low-density a-InGaZnO4 (ρ = 5.53 g/cm³), Ga atom (bonded to 4 O at 1.80 to 1.93 Å), quenched, defect-free, sample ID 6 by r2SCAN (remark: such values missed their lab check; a learned potential made the glass) -> ⁷¹Ga quadrupole coupling C_Q (eQV_zz/h) 23.2 MHz, quadrupolar asymmetry parameter η_Q 0.48
Ir(CH2CHCH2)* on Si-terminated IrSi(011) (setting with b < a < c) by optB88-vdW//rev-vdW-DF2 (remark: the same calculation in rev-vdW-DF2 missed its lab check) -> E_f [reference phases: Ir(s), CH4(g), H2(g)] 2.36 eV
gaseous AlI2 by ωB97M-V//PBE0-D3(BJ) -> ground-spin-state multiplicity 2
C in an interstitial site of the Σ3 (112)[1-10] symmetrical tilt boundary in CsCl-structured RhAl, areal solute density 1/0.87 nm⁻² by RPBE (remark: not checked against measurements) -> E_seg at the most stable site, relative to a bulk RhAl interstitial site (negative = bound) -1.82 eV
SiOCH, modeled as methylated amorphous SiO2 with 2.8 Si-CH3 and 1.4 OH per nm², reaction [C8H17O3P]H* + Ru(EtCp)2 → [C8H17O3P]Ru(EtCp)* + EtCpH (Ru(EtCp)2 = bis(ethylcyclopentadienyl)ruthenium) at a full inhibitor layer of octylphosphonic acid (bound by OctPO3H2 + OH* → PC8H18O3* + H2O; 0.7 per nm²), 1.45 nm² periodic slab model by r²SCAN+rVV10 (remark: not checked against measurements; one patch of a glass that a learned potential made; the separated products may be too high; the slab may have a lower form) -> overall energy change of reaction from isolated reactants to isolated products 1.96 eV
an isolated pair of neutral Co and Ru atoms, lowest electronic state found, relative to the separate atoms by scalar-relativistic ωB97M-V (remark: not checked against measurements) -> interatomic potential at 1.3 Å 21.16 eV, interatomic potential at 1.4 Å 12.06 eV, interatomic potential at 1.5 Å 6.771 eV, interatomic potential at 1.6 Å 3.629 eV, interatomic potential at 1.8 Å 0.006 eV, interatomic potential at 2 Å -1.227 eV
methyl-terminated OSG (SiCOH) with Me/Si = 1.0 (Si22C22O33H66 cell), one HF molecule, at rest in the deepest energy well of a single cell, centered 2 Å from the closest atom of the undisturbed matrix, with a closest contact of 1.60 Å between H and O by r²SCAN+rVV10 (remark: the glass is a bond-switching model) -> q_Bader(molecule) -0.05 e, bond length r of the molecule 0.964 angstrom, greatest distance moved by any atom of the glass 0.45 angstrom, E_strain (glass) 0.08 eV
diamond cubic Si (Fd-3m), S on Si's site next to interstitial Cl, charge +1, atom: Cl with 1 Si at 2.05 Å and 1 S at 2.63 Å, part of the defect by HSE06 ΔSCF on r²SCAN geometries (remark: such values missed their lab check, which had only other elements; one k-point can split like atoms by about 0.3 eV) -> Cl 2p BE shift referenced to the Cl_i defect with charge +1 -1.22 eV
single gas-phase pair of neutral In and Xe atoms, lowest electronic state found, head-on collision, vs. center-of-mass energy by scalar-relativistic MP2 (remark: not checked against measurements; less sure, as one determinant describes the pair poorly) -> closest-approach distance at 1000 eV 0.740 angstrom, closest-approach distance at 3000 eV 0.532 angstrom
the reaction Mo(NH3)Cl* → Mo(NH2)Cl* + H* on Mo/N-terminated β-Mo2N(001) by harmonic transition-state theory on rev-vdW-DF2 (remark: this method missed its lab check on barriers; the program warned about an electronic state) -> log10 of the backward rate constant in site⁻¹ s⁻¹ at 300 °C and unit coverages -2.0
the gas-phase dissociative ionization e⁻ + i-C3F7 → CF3CF + CF3⁺ + 2 e⁻, parent molecule: heptafluoroisopropyl radical by r²SCAN-D4//ωB97X-D3(BJ) (remark: not checked against measurements) -> thermodynamic energy threshold E_thr at 0 K 13.03 eV
electron-attachment-induced fragmentation of vapor-phase AsOCl3 into AsOCl2⁻ and neutral Cl by PBE0-D3(BJ)//ωB97X-D3(BJ) (remark: not checked against measurements) -> thermodynamic energy threshold E_thr at 0 K -1.30 eV
uptake of one C2H5NO2 molecule by [Ti(OH)4(H2O)2](aq) to produce [Ti(C2H4NO2)(OH)3(H2O)](aq) with loss of 2 H2O, ligand, in any protonation state: glycinate by r²SCAN-D4/SMD//B3LYP-D4 with no outer waters (remark: not checked against measurements, and ωB97M-V/SMD's mean absolute error on binding constants is 8.1 log units) -> decimal logarithm of the equilibrium constant K at 25 °C 7.6
sinoite (N2OSi2), V_O–V_Si pair, charge 0, spin 1, about C1 symmetry, nucleus: O with 2 Si at 1.61 to 1.64 Å, 5.21 Å from the atom with the most spin by PBEsol on HSE06 geometries (remark: the ground state is unsure) -> isotropic ¹⁷O hyperfine constant A_iso -1.67 MHz, ¹⁷O axial hyperfine parameter b with A∥ = a + 2b -1.12 MHz, ¹⁷O quadrupole coupling constant -5.02 MHz, net spin within the atom's Voronoi cell 0.012 electrons
m-Hf0.5Zr0.5O2 (100) slab in vacuum (P21/c, 6 cation layers), Hf/Zr in alternate layers, double-sided adsorption, 1 NH3 per side, cell area 27 Å² by r²SCAN+rVV10 (remark: not checked against measurements) -> layer-averaged cation Bader charge (cation layer 1 from the surface, mean of top and bottom) 2.58 e, layer-averaged cation Bader charge (cation layer 2 from the surface, mean of top and bottom) 2.65 e, layer-averaged cation Bader charge (cation layer 3 from the surface, mean of top and bottom) 2.66 e
bare (110) face of RuAl, surface Ru atom (bonded to 6 Al and 4 Ru, and to O of the adsorbate; 0.1 Å above the adsorbate-free surface's top heavy atom) beside intact adsorbed CO2, areal coverage of 1.00 per square nanometer by PBEsol ΔSCF on r²SCAN+rVV10 geometries (remark: its lab check passed, but had no case like this; its calibration, in a metal, may not carry over) -> Ru 3d5/2 core-level binding energy relative to E_F (calibrated against one experimental peak) 278.88 eV
amorphous Al2O3 with 7.2 OH/nm², reaction SiPh(OMe)3 → SiPh(OMe)2* + OMe* (SiPh(OMe)3 = trimethoxy(phenyl)silane), 2.22 nm² periodic slab model by rev-vdW-DF2//r²SCAN+rVV10 (remark: not checked against measurements; a product has no bond to the surface, and might desorb; one patch of a glass that a learned potential made; the slab has a lower form) -> E(adsorbed products) − E(separated reactants) -1.07 eV
heavily tin-doped 4H-SiC (P6_3mc) with 1.56% silicon-site substitution (7.6×10²⁰ cm⁻³), ordered neutral h-site dopants, 4 C neighbors, undoped-host lattice (r2SCAN), site sym. 3m, w/o SOC by TASK on r²SCAN geometries (remark: the same calculation in HSE06 missed its lab check; another form is close in energy, and other methods may prefer it) -> calculated doped-minus-undoped band gap difference using the host-like band edges -0.003 eV
amorphous In-Ga-Zn oxide (In:Ga:Zn = 2:1:1), O atom (neighbours Ga at 1.94 Å (which has 4 O), Zn at 2.06 Å (5 O), In at 2.07 Å (6 O), In at 2.23 Å (5 O)), defect-free, quenched sample 4, 1 eV broadening, energy scale calibrated to ZnO's measured peak by r²SCAN with a full core hole (remark: such values missed their lab check; a learned potential made the glass) -> O K-edge onset energy (σ = 0.25 Mb) 531.94 eV, E_centroid (O K-edge XAS, 528–548 eV) 538.80 eV, oxygen K-edge absorption peak energy (1st of 4 peaks) 533.8 eV, energy of the 2nd of 4 peaks in the O K-edge XANES 537.5 eV, O K-edge XAS peak energy E_peak (3rd of 4) 539.7 eV, O K-edge XAS peak position (4th of 4 peaks) 546.7 eV
first transition state for Si–O bond cleavage in SiF3-OSiH3 (SiO2 cluster model) by HF in water, 3 further explicit waters, etchant at 1 mol/L, associative path; at this point: Si-F forms and 2 H transfers by ωB97M-V/SMD//B3LYP-D4 -> bond order (Wiberg) of the Si–O linkage to the departing fragment 0.79, charge of the central Si in Knizia's intrinsic atomic orbital scheme 2.10 e, net atomic charge of the leaving O from IAO population analysis -1.02 e, Si-F WBO (bond being formed) 0.14
tetragonal HfO4Si (I41/amd), N_O–V_O pair, charge 0, spin 1/2, about Cs symmetry, nucleus: N with 1 Si at 1.63 Å and 2 Hf at 2.11 Å, part of the defect, 1.63 Å from the atom with the most spin by DD-PBE0 on HSE06 geometries (remark: this charge is never the stable one) -> a_iso(¹⁴N) 17.0 MHz, nitrogen-14 anisotropic hyperfine parameter (A∥ − a)/2 6.49 MHz, ¹⁴N NQCC 1.20 MHz, net spin within the atom's Voronoi cell 0.114 electrons
bare Rh(111), C atom (bonded to H, 2 C and Zr; one of 5 alike) of intact adsorbed ZrCp(NMe2)3, coverage 1.01 per nm² by r²SCAN ΔSCF on r²SCAN+rVV10 geometries (remark: not checked against measurements; the hole is probably overscreened in this small cell; a charge-transfer final state, so the main line may lie higher) -> core-level C 1s binding-energy shift (relative to C bonded to H, 2 C and Zr in gaseous ZrCp(NMe2)3, after adding the adsorbate-free surface's work function) 0.33 eV, final-state (screening) part of the C 1s shift (relative to C bonded to H, 2 C and Zr in gaseous ZrCp(NMe2)3, after adding the adsorbate-free surface's work function) -1.54 eV
ReCl4···HCl product complex formed by gas-phase abstraction from ReCl5 by atomic hydrogen, spin-3/2 state by PBE0-D3(BJ)//ωB97X-D3(BJ) (remark: not checked against measurements; strong spin-orbit coupling is left out) -> enthalpy minus the summed enthalpies of the isolated reactants, all at 298 K -193.7 kJ mol⁻¹
process SnFBr2(g) + e⁻ → SnBr2(g) + F⁺(g) + 2e⁻ by PBE0-D3(BJ)//ωB97X-D3(BJ) (remark: not checked against measurements) -> thermodynamic energy threshold E_thr at 0 K 20.37 eV